PBEsol predicts that monoclinic ordered Mg0.5Zn0.5O (Cm) (under biaxial strain of -3% in the (001) plane, other dimensions fixed) (remark: doubtful) has a mh* (harmonic average over directions) of 0.956 m_0. PBEsol gives a nanosheet of WSeTe (remark: doubtful) an electron affinity of 3.87 eV.